According to DFT (PBEsol), Ga3AlP4 [Pmm2] has a direction-averaged hole mass m$_h$ (harmonic mean) of 0.241 m₀. According to BLYP, NaHHf2O5 [Cm] has a direction-averaged hole mass m$_h$ (harmonic mean) of 1.633 m₀. At the SCAN level, Ga$_3$InO$_8$Zn$_2$ [R$\bar{3}$m] (fixed Zn$_2$InAl$_3$O$_8$ cell) (remark: doubtful) shows a direction-averaged hole mass m$_h$ (harmonic mean) of 2.681 m₀. According to WC, Mg$_2$N$_4$SiSn [I$\bar{4}$] has a direction-averaged hole mass m$_h$ (harmonic mean) of 1.075 m₀. According to DFT (PBEsol), Al$_5$BN$_5$P [P3m1] (+0.8% axial strain in the [0001] direction) has a direction-averaged hole mass m$_h$ (harmonic mean) of 0.391 m₀. At the DFT (PBEsol) level, Pb3ZrHfSnO9 [Pm] shows a direction-averaged hole mass m$_h$ (harmonic mean) of 0.761 m₀. At the DFT (PBEsol) level, Mg$_6$S$_5$Se [P3m1] (biaxially strained by +2% in the (10$\bar{1}$0) plane) shows a direction-averaged hole mass m$_h$ (harmonic mean) of 0.655 m₀, an E$_{strain}$ of 4.456 meV atom⁻¹ and a mean in-plane stress σ$_∥$ (positive = tensile) of 1.560 GPa. According to DFT (PBEsol), Ca$_2$O$_6$PbTi [Fm$\bar{3}$m] (remark: doubtful) has a direction-averaged hole mass m$_h$ (harmonic mean) of 1.134 m₀.